| formula | symmetry | method | density [g/cm³] | mean distance to the nearest neighbour [Å] | lattice constant a [Å] | lattice constant c [Å] | mean distance from P to its 4 nearest neighbours [Å] | mean distance from N to its 4 nearest neighbours [Å] |
|---|---|---|---|---|---|---|---|---|
| Al<sub>6</sub>PN<sub>2</sub>As<sub>3</sub> | P31m | r2SCAN | 3.526 | 2.122 | 6.338 | 6.033 | 2.455 | 2.009 |